* hexagonal TiNb2AlC2 (#194): MACE-MPA-0 (machine-learned potential) formation enthalpy -0.7 eV per atom
* monoclinic AuAsTe (#15): r2SCAN+SOC (remark: doubtful: it includes the strain energy of another functional's geometry) formation enthalpy -0.1 eV per atom
* monoclinic K2Li2CuPdS4 (#8): HSE06 (remark: doubtful: it includes the strain energy of another functional's geometry) formation enthalpy -0.9 eV per atom
* trigonal Ag7Al2 (#164): LAK (remark: doubtful: it includes the strain energy of another functional's geometry) formation enthalpy 0.1 eV per atom
* tetragonal Cu8Al (#139): PBEsol formation enthalpy -0.1 eV per atom
* orthorhombic MnTe5 (#65): PBEsol (remark: not the ground state) formation enthalpy 0.0 eV per atom
* AgZn2GaTe4 (I-42m): r²SCAN formation enthalpy -0.5 eV per atom
* rhombohedral Pd4In3 (#148): r2SCAN+D3(BJ)-ATM (remark: doubtful: it includes the strain energy of another functional's geometry) formation enthalpy -0.6 eV per atom
* rhombohedral Mg4PdAg2 (#166): MACE-MPA-0 (machine-learned potential) formation enthalpy -0.3 eV per atom
* monoclinic K2Li3Br5 (#12): WC (remark: doubtful: it includes the strain energy of another functional's geometry) formation enthalpy -1.8 eV per atom
* trigonal Fe3Ni2 (#164): PBEsol formation enthalpy 0.3 eV per atom
* tetragonal Zr4Fe2IrRh (#123): r²SCAN (remark: doubtful: it includes the strain energy of another functional's geometry) formation enthalpy -0.5 eV per atom
* NiAg (Pmma), spins ferromagnetic: r²SCAN (remark: doubtful: it includes the strain energy of another functional's geometry) formation enthalpy 0.3 eV per atom
* trigonal CuAg2In2 (#164): MACE-MPA-0 (machine-learned potential) formation enthalpy 0.1 eV per atom
* orthorhombic Sn3V3C4Ge2 (#25): BEEF-vdW formation enthalpy 0.5 eV per atom
* hexagonal TiPtIn (#194): LAK formation enthalpy -0.6 eV per atom
* FeIr4In3 (P4/mmm): r2SCAN+rVV10 formation enthalpy -0.1 eV per atom
* MnCdAl2 (I4/mmm): PBEsol formation enthalpy 0.0 eV per atom
* monoclinic LiC2S2 (#12): HSE06 formation enthalpy -0.1 eV per atom
* Pt3Ni4 (R3): AM05 (remark: doubtful: it includes the strain energy of another functional's geometry) formation enthalpy 0.0 eV per atom
* trigonal In2Al6Sb5As3 (#156): r²SCAN formation enthalpy -0.3 eV per atom
* monoclinic Sr5S4Se (#12): HSE06 formation enthalpy -2.3 eV per atom
* trigonal Re2Ti2S3Te5 (#156): r2SCAN+rVV10 formation enthalpy -0.5 eV per atom
* tetragonal KLaZrSnO6 (#112): r²SCAN formation enthalpy -3.0 eV per atom